DFT results

crystal  system  method  remark  O 1s XPS peak position on a binding-energy scale zeroed at the adsorbate-free surface's vacuum level and calibrated with one measured line [eV]  EB(O 1s) − EB(substrate O 1s) [eV]
a-SiO2 (4.1 OH/nm²)  surface O atom (bonded to H and Si, and to Hf of the adsorbate; 0.6 Å below the adsorbate-free surface's top heavy atom) beside the adsorbed product of the step O-H* + (O)2Hf(NEtMe)2* → (O)3Hf(NEtMe)* + HNEtMe (earlier: Hf(NEtMe)4 binds at O-H and loses NEtMe as HNEtMe, then the grafted group loses NEtMe as HNEtMe to another O-H), adsorbed at an areal density of 0.69/nm²  PBEsol ΔSCF on r2SCAN+rVV10 geometries  its lab check passed, but had no case like this; one small patch, and a learned potential made the glass; the surface is metastable, as it has a lower form; the product may have lower forms  539.22  1.06